In experiments on AlN (wurtzite, P63mc), the electron affinity is 1.9 eV (298 K). the AlN (1 1 0) surface (F-43m) (6.2 Å thick film) was studied in MS2, where its electron affinity equals 3.00 eV. Hf substituting for Zr in Zr2HCl (P-4m2) (1 in 16) was studied in DFT-PBE, where its substitution energy equals 0.34 eV.